First-principles data

Within DFT-PBEsol, BaCu2O2 [I41/amd] (at 3 GPa) (remark: without LO-TO splitting) is found to have a top optical phonon of 617 cm-1.